Simulation summary

compound & theory & remark & result \\
\hline
P4/nmm PbBrF(001) on Fm-3m CrN(100) & r²SCAN+rVV10 with HSE06 band edges & - & hole barrier from PbBrF into CrN -2.49 eV; electron barrier from CrN into PbBrF -0.851 eV \\
cubic MgSe$_{2}$ (110)/tetragonal zinc phosphide (100) & r²SCAN+rVV10 with HSE06 band edges & - & hole barrier from MgSe$_{2}$ into Zn$_{3}$P$_{2}$ -0.819 eV; electron barrier from Zn$_{3}$P$_{2}$ into MgSe$_{2}$ 0.675 eV \\
rhombohedral RbTbS$_{2}$ (10-14)/cubic barium stannate (110) & r²SCAN+rVV10 with HSE06 band edges & 4f levels left out & hole barrier from RbTbS$_{2}$ into BaSnO$_{3}$ 2.30 eV; electron barrier from BaSnO$_{3}$ into RbTbS$_{2}$ 2.84 eV \\
P63mc CdSe(0001)A on R-3 NiTiO3(0001) & r²SCAN+rVV10 with HSE06 band edges & - & hole barrier from CdSe into NiTiO$_{3}$ 1.74 eV; electron barrier from NiTiO$_{3}$ into CdSe -0.971 eV \\
Fm-3m CeO2(111) on P63/m Sr3GaN3(0001) & r²SCAN+rVV10 with HSE06 band edges & - & hole barrier from CeO$_{2}$ into Sr$_{3}$GaN$_{3}$ -2.17 eV; electron barrier from Sr$_{3}$GaN$_{3}$ into CeO$_{2}$ -0.109 eV \\
orthorhombic chromium sulfide bromide (001)/rock-salt lithium fluoride (100) & r²SCAN+rVV10 with HSE06 band edges & - & hole barrier from CrSBr into LiF 2.35 eV; electron barrier from LiF into CrSBr -7.76 eV \\
Fm-3m Mg2Si(111) on R-3m SnSb2Te4(0001) & r²SCAN+rVV10 with HSE06 band edges & - & hole barrier from Mg$_{2}$Si into SnSb$_{2}$Te$_{4}$ 0.477 eV; electron barrier from SnSb$_{2}$Te$_{4}$ into Mg$_{2}$Si 0.796 eV \\
Pnnm OsSb2(110) on F-43m GaAs(110) & r²SCAN+rVV10 with HSE06 band edges & - & hole barrier from OsSb$_{2}$ into GaAs -0.385 eV; electron barrier from GaAs into OsSb$_{2}$ -0.806 eV \\